DFT results

LAK on r2SCAN geometries predicts that a Ga atom (neighbours O at 1.84, 1.93, 1.94, 1.98 and 2.11 Å; nearest metal Zn at 2.91 Å; 4.17 Å from the defect) at interstitial H (charge 0; as H on metal; nearest metals Zn at 1.7 Å, Zn at 1.8 Å, Zn at 3.0 Å, Zn at 3.1 Å and Zn at 3.3 Å) in amorphous Ga-Zn oxide (Ga:Zn = 1:5) (remark: a learned potential made the glass; this form is never the stable one in HSE06) has a spin-up minus spin-down s-electron count in the atomic PAW sphere of -0.001 electrons, an atomic p spin population (PAW sphere) of 0.000 electrons and a net spin of d character in the atom's projector augmented-wave sphere of 0.001 electrons. DFT (r2SCAN) gives an In atom (neighbours O at 2.06, 2.07, 2.11 and 2.64 Å; nearest metal Ga at 3.28 Å; 1.91 Å from the defect) with the most spin in its sphere at an O vacancy (charge +1; the missing O was bonded to 2 In and 1 Ga; nearest metals In at 1.9 Å, In at 2.0 Å, Ga at 2.6 Å, Ga at 2.7 Å and In at 3.5 Å) in amorphous form of InGaZnO4 (remark: a learned potential made the glass) a spin-up minus spin-down s-electron count in the atomic PAW sphere of 0.092 electrons, an atomic p spin population (PAW sphere) of 0.071 electrons and a net spin of d character in the atom's projector augmented-wave sphere of 0.002 electrons. HSE06 on r2SCAN geometries gives a Ga atom (neighbours O at 1.84, 1.87, 1.88 and 1.92 Å; H at 1.96 Å; nearest metal Ga at 2.80 Å; 1.96 Å from the defect) at interstitial H (charge 0; as H on metal; nearest metals Zn at 1.7 Å, Ga at 2.0 Å, Zn at 2.3 Å, Ga at 2.5 Å and Ga at 3.4 Å) in amorphous mixed oxide of indium, gallium and zinc in the atomic proportions 1:1:2 (remark: a learned potential made the glass; the structure isn't a minimum in HSE06; this form is never the stable one in HSE06) a spin-up minus spin-down s-electron count in the atomic PAW sphere of -0.008 electrons, an atomic p spin population (PAW sphere) of -0.003 electrons and a net spin of d character in the atom's projector augmented-wave sphere of 0.017 electrons. HSE06 on r2SCAN geometries gives an O atom (neighbours Zn at 1.98 Å (which has 4 O), In at 2.10 Å (6 O), In at 2.13 Å (6 O), In at 2.51 Å (6 O); H at 2.16 Å; 2.16 Å from the defect) at interstitial H (charge 0; as H on metal; nearest metals Zn at 1.7 Å, In at 2.2 Å, Zn at 2.3 Å, In at 2.6 Å and Zn at 2.9 Å) in amorphous indium zinc oxide with an atomic In:Zn ratio of 1:1 (remark: a learned potential made the glass; the structure isn't a minimum in HSE06; this form is never the stable one in HSE06) a spin-up minus spin-down s-electron count in the atomic PAW sphere of 0.004 electrons and an atomic p spin population (PAW sphere) of 0.130 electrons. DFT (r2SCAN) predicts that a Zn atom (neighbours O at 1.90, 1.94, 2.02 and 2.15 Å; nearest metal Zn at 2.78 Å; 1.58 Å from the defect) at an O vacancy (charge +1; the missing O was bonded to 2 Ga and 2 Zn; nearest metals Zn at 1.6 Å, Ga at 1.8 Å, Ga at 2.3 Å, Zn at 2.4 Å and Ga at 3.4 Å) in amorphous mixed oxide of indium, gallium and zinc in the atomic proportions 1:3:2 (remark: a learned potential made the glass; this form is never the stable one in HSE06) has a spin-up minus spin-down s-electron count in the atomic PAW sphere of 0.011 electrons, an atomic p spin population (PAW sphere) of 0.016 electrons and a net spin of d character in the atom's projector augmented-wave sphere of 0.015 electrons. LAK on r2SCAN geometries predicts that an O atom (neighbours Ga at 1.91 Å (which has 4 O), Zn at 2.00 Å (4 O), Zn at 2.08 Å (4 O), In at 2.31 Å (5 O); 2.37 Å from the defect) at interstitial H (charge 0; as H on metal; nearest metals Zn at 1.7 Å, Zn at 2.0 Å, In at 3.1 Å, Ga at 3.1 Å and Zn at 3.3 Å) in amorphous mixed oxide of indium, gallium and zinc in the atomic proportions 2:1:2 (remark: a learned potential made the glass; the structure isn't a minimum in HSE06; this form is never the stable one in HSE06) has a spin-up minus spin-down s-electron count in the atomic PAW sphere of 0.006 electrons and an atomic p spin population (PAW sphere) of 0.143 electrons. HSE06 on r2SCAN geometries gives a Ga atom (neighbours O at 1.82, 1.84 and 1.87 Å; nearest metal Zn at 3.10 Å; 1.91 Å from the defect) with the most spin in its sphere at an O vacancy (charge +1; the missing O was bonded to 2 In and 2 Ga; nearest metals Ga at 1.9 Å, In at 2.3 Å, Ga at 2.5 Å, In at 2.8 Å and In at 3.6 Å) in amorphous mixed oxide of indium, gallium and zinc in the atomic proportions 2:3:1 (remark: a learned potential made the glass; it may ionize in a larger cell; this form is never the stable one in HSE06) a spin-up minus spin-down s-electron count in the atomic PAW sphere of 0.093 electrons, an atomic p spin population (PAW sphere) of 0.102 electrons and a net spin of d character in the atom's projector augmented-wave sphere of 0.007 electrons. DFT (r2SCAN) predicts that an O atom (neighbours Zn at 1.84 Å (which has 3 O), Ga at 1.86 Å (3 O), Zn at 2.13 Å (4 O); 2.45 Å from the defect) at an O vacancy (charge +1; the missing O was bonded to 1 In, 1 Ga and 2 Zn; nearest metals Ga at 1.9 Å, Zn at 2.0 Å, Zn at 2.4 Å, In at 2.6 Å and In at 3.4 Å) in amorphous In-Ga-Zn oxide (In:Ga:Zn = 3:1:2) (remark: a learned potential made the glass; this form is never the stable one in HSE06) has a spin-up minus spin-down s-electron count in the atomic PAW sphere of 0.005 electrons and an atomic p spin population (PAW sphere) of 0.061 electrons. HSE06 on r2SCAN geometries gives an In atom (neighbours O at 2.08, 2.14, 2.16 and 2.39 Å; nearest metal Zn at 3.24 Å; 2.04 Å from the defect) with the most spin in its sphere at an O vacancy (charge +1; the missing O was bonded to 1 In, 1 Ga and 1 Zn; nearest metals In at 2.0 Å, Ga at 2.1 Å, Zn at 2.2 Å, Ga at 3.3 Å and Ga at 3.7 Å) in amorphous mixed oxide of indium, gallium and zinc in the atomic proportions 1:4:1 (remark: a learned potential made the glass; this form is never the stable one in HSE06) a spin-up minus spin-down s-electron count in the atomic PAW sphere of 0.156 electrons, an atomic p spin population (PAW sphere) of 0.072 electrons and a net spin of d character in the atom's projector augmented-wave sphere of 0.009 electrons. DFT (r2SCAN) predicts that a Ga atom (neighbours O at 1.81, 1.82 and 1.87 Å; nearest metal Ga at 2.80 Å; 1.83 Å from the defect) with the most spin in its sphere at an O vacancy holding one H (charge 0; as H on metal; the missing O was bonded to 2 Ga and 1 Zn; nearest metals Ga at 1.7 Å, Ga at 1.8 Å, Zn at 2.4 Å, Ga at 2.9 Å and Ga at 3.1 Å) in amorphous gallium zinc oxide with an atomic Ga:Zn ratio of 5:1 (remark: a learned potential made the glass; this form is never the stable one in HSE06) has a spin-up minus spin-down s-electron count in the atomic PAW sphere of 0.060 electrons, an atomic p spin population (PAW sphere) of 0.103 electrons and a net spin of d character in the atom's projector augmented-wave sphere of 0.014 electrons. DFT (r2SCAN) predicts that an O atom (neighbours Ga at 1.81 Å (which has 3 O), Zn at 1.98 Å (4 O), In at 2.12 Å (5 O); 2.99 Å from the defect) at an O vacancy (charge +1; the missing O was bonded to 1 In, 2 Ga and 1 Zn; nearest metals Ga at 1.8 Å, In at 1.9 Å, Ga at 2.1 Å, Zn at 2.5 Å and Zn at 3.5 Å) in amorphous In-Ga-Zn oxide (In:Ga:Zn = 1:2:1) (remark: a learned potential made the glass; this form is never the stable one in HSE06) has a spin-up minus spin-down s-electron count in the atomic PAW sphere of 0.004 electrons and an atomic p spin population (PAW sphere) of 0.068 electrons. DFT (r2SCAN) predicts that an O atom (neighbours Ga at 1.88 Å (which has 4 O), In at 2.03 Å (4 O), In at 2.19 Å (5 O); 2.25 Å from the defect) at an O vacancy (charge +1; the missing O was bonded to 3 In and 1 Ga; nearest metals In at 1.9 Å, In at 2.1 Å, Ga at 2.4 Å, In at 2.6 Å and In at 3.8 Å) in amorphous indium gallium oxide with an atomic In:Ga ratio of 1:1 (remark: a learned potential made the glass; this form is never the stable one in HSE06) has a spin-up minus spin-down s-electron count in the atomic PAW sphere of 0.006 electrons and an atomic p spin population (PAW sphere) of 0.047 electrons.